HNa (space group No. 194); r²SCAN; E<sub>f</sub> -0.25 eV/atom; vs experiment: HNa (rock-salt, Fm-3m): formation enthalpy -13.7 kcal/mol (298 K)
InSbF6 (space group R-3); r²SCAN; density 4.42 g/cm³; energy relative to competing phases 93 meV/atom; atomization energy per atom 3.83 eV/atom